When Os-for-W substitution in a freestanding 2H-phase WS₂ monolayer is calculated with r²SCAN+rVV10 (remark: a lower bound, as the guest's own compounds aren't counted; not checked against measurements), the zero-charge defect formation energy, tungsten-rich growth conditions, bulk hcp Os as reference phase is 3.37 eV and the zero-charge defect formation energy, sulfur-rich growth conditions, bulk hcp Os as reference phase is 0.82 eV.
When Sb on Mo's site in free-standing monolayer 2H-MoS2 is calculated with HSE06 (remark: not checked against measurements), the formation energy when neutral (from solid Sb and bcc Mo) is 6.12 eV.